Calculated properties

trigonal Ge1 I1 O6 Rb1 (P312), neutral interstitial He (Heᵢ), 27 atoms per supercell, pure elements as reference / OFR2 (remark: doubtful: it includes the strain energy of another functional's geometry) / formation energy 0.07 eV
monoclinic Bi1 Cu2 O4 (C2/c), substitutional Pb on the Bi site (Pb_Bi), 1/4 substitution / rev-vdW-DF2 / electronic DOS in a window of about ±0.4 eV centered on the Fermi energy 0.454 states/eV per atom / net μ_spin per cell 0.002 μB / maximum spin magnetic moment on a single atom 0.000 μB
PtInF6 (C2/m), sheet, 2 layers / optB88-vdW (remark: doubtful: the average over energy may be far from the value at the Fermi level itself, and can even change the other way) / electronic DOS in a window of about ±0.2 eV centered on the Fermi energy 0.569 states/eV per atom
TaPt2S5Te (Cm) / r2SCAN+D3(BJ) / E_f -0.58 eV atom⁻¹
NiAgCu2 (R3m), (11-20) surface, 7.9 Å film / r2SCAN+rVV10 (remark: doubtful: it includes the strain energy of another functional's geometry) / surface energy 1.73 J/m²
orthorhombic Al2 B3 Ga3 P8 (P222) / r2SCAN meta-GGA / hole effective mass (harmonic mean over directions) 0.277 mₑ
orthorhombic Pb5 S1 Se2 Te2 (Immm) / PET-OMat-S (machine-learned potential) / V/N 31.6 Å^3/atom
Zr5NO2 (C2/c), (110) surface, 9.8 Å film / DFT (PBEsol) / electronic DOS in a window of about ±0.2 eV centered on the Fermi energy 0.684 states/eV per atom
Al5As3Sb2 (R3m) / r2SCAN meta-GGA / V/N 25.4 Å^3/atom
monoclinic As1 I1 Te1 (P2₁/m) / HSE06+D3 / calculated band gap Eg 1.33 eV
trigonal Ag2 Co1 Cu3 (P3̄m1) / GAM / calculated band gap Eg 0.00 eV
tetragonal Ir1 Si3 U1(100) surface (I4mm), film thickness 4.1 Å / DFT (PBEsol) / surface energy 1.62 J/m²
monoclinic Ca1 Mg5 Se6(010) surface (C2/m), film thickness 5.9 Å / HISS+SOC / calculated smallest direct gap 1.006 eV
monoclinic Cd3 Te4 Zn1 (Cm) / HSE06 hybrid DFT / hole effective mass (harmonic mean over directions) 0.281 mₑ
orthorhombic Bi2 O1 S2 (Cmc2₁), substitutional Sb on the Bi site (Sb_Bi) (3-fold site), 1/12 substitution / MACE-MPA-0 (machine-learned potential) (remark: doubtful: it relaxed to a cell whose proportions differ from the given one's by over 8%) / energy of substitution 0.06 eV
triclinic K2 O3 S1 W1 (P1̄), substitutional P on the S site (P_S), 1/4 substitution / r2SCAN+D3(BJ) / energy of substitution 3.11 eV